DFT results

We ran r²SCAN on ZnHf2O5 in Cmc21 and found that its ρ_calc is 9.43 g cm⁻³. We ran r2SCAN+rVV10 on TiSnO4 in P21/c and found that its ρ_calc is 5.71 g cm⁻³ and its E_coh is 5.92 eV/atom.